We ran r2SCAN+rVV10 on rhombohedral K4Y3BiSe8 (R-3m) and found that its electrons per atom (filled shells, Se 4p) is 4.9 and its band centre from the valence band top (filled shells, Se 4p) is -1.45 eV.
When RbGeNbS5 (P-1) is calculated with r2SCAN+rVV10, the electrons per atom (filled shells, Rb 4p) is 6.0, the band centre from the valence band top (filled shells, Rb 4p) is -9.86 eV, the electrons per atom (filled shells, Ge 4s) is 1.2, the band centre from the valence band top (filled shells, Ge 4s) is -9.53 eV, the electrons per atom (filled shells, Ge 4p) is 2.2 and the electrons per atom (filled shells, Nb 4d) is 3.7.
When Zr4AuGeC2 (P-6m2) is calculated with r2SCAN meta-GGA, the electrons per atom (filled shells, Zr 4d) is 2.9, the electrons per atom (filled shells, Au 5d) is 9.6, the band centre from the Fermi level (filled shells, Au 5d) is -4.81 eV, the electrons per atom (filled shells, Ge 4s) is 1.5, the band centre from the Fermi level (filled shells, Ge 4s) is -8.54 eV and the electrons per atom (filled shells, Ge 4p) is 2.8.
We ran r2SCAN meta-GGA on tetragonal LaPt3As (I4mm) and found that its electrons per atom (filled shells, As 4s) is 1.5, its band centre from the Fermi level (filled shells, As 4s) is -12.48 eV, its electrons per atom (filled shells, As 4p) is 3.4 and its band centre from the Fermi level (filled shells, As 4p) is -5.19 eV.
We ran r2SCAN meta-GGA on ScMgGaAl (Pmmm) and found that its electrons per atom (filled shells, Al 3p) is 2.5 and its band centre from the Fermi level (filled shells, Al 3p) is -2.84 eV.
We ran r2SCAN meta-GGA on YAgIn (P-62m) and found that its electrons per atom (filled shells, In 5p) is 2.5 and its band centre from the Fermi level (filled shells, In 5p) is -2.40 eV.
We ran r2SCAN meta-GGA on monoclinic Ca2InSbO6 (C2/m) and found that its electrons per atom (filled shells, In 5s) is 0.5, its band centre from the valence band top (filled shells, In 5s) is -5.45 eV, its electrons per atom (filled shells, In 5p) is 0.8, its band centre from the valence band top (filled shells, In 5p) is -3.20 eV, its electrons per atom (filled shells, Sb 5s) is 0.7 and its band centre from the valence band top (filled shells, Sb 5s) is -7.48 eV.
We ran r2SCAN+rVV10 on C13H13N5O (P-1) and found that its electrons per atom (filled shells, N 2p) is 3.7 and its band centre from the valence band top (filled shells, N 2p) is -4.81 eV.
We ran r2SCAN meta-GGA on MgNi2Al9 (I41/amd) and found that its electrons per atom (filled shells, Ni 3d) is 8.9, its band centre from the Fermi level (filled shells, Ni 3d) is -2.73 eV, its electrons per atom (filled shells, Al 3p) is 2.3 and its band centre from the Fermi level (filled shells, Al 3p) is -4.36 eV.
When rhombohedral Mg3ZrCo8 (R3m) is calculated with r2SCAN meta-GGA, the electrons per atom (filled shells, Zr 4d) is 3.4, the band centre from the Fermi level (filled shells, Zr 4d) is -2.60 eV, the electrons per atom (filled shells, Co 3d) is 7.8 and the band centre from the Fermi level (filled shells, Co 3d) is -2.71 eV.
When Sc2Zr4In3 (C2/m) is calculated with r2SCAN meta-GGA, the electrons per atom (filled shells, Sc 3d) is 1.8, the band centre from the Fermi level (filled shells, Sc 3d) is -1.24 eV, the electrons per atom (filled shells, Zr 4d) is 3.1, the band centre from the Fermi level (filled shells, Zr 4d) is -1.33 eV, the electrons per atom (filled shells, In 5s) is 1.1 and the band centre from the Fermi level (filled shells, In 5s) is -5.93 eV.
When trigonal CaAu6Bi2 (P3m1) is calculated with r2SCAN meta-GGA, the electrons per atom (filled shells, Au 5d) is 9.8, the band centre from the Fermi level (filled shells, Au 5d) is -4.33 eV, the electrons per atom (filled shells, Bi 6s) is 2.0, the band centre from the Fermi level (filled shells, Bi 6s) is -10.80 eV, the electrons per atom (filled shells, Bi 6p) is 3.4 and the band centre from the Fermi level (filled shells, Bi 6p) is -2.98 eV.